Calculations on orthorhombic Cu6BiSbSe8 (Amm2) with HSE (remark: doubtful: it includes the strain energy of another functional's geometry) yield an E_mix (ref. Cu3SbSe4 and Cu3BiSe4, both Pmm2) of -4.010 meV/atom.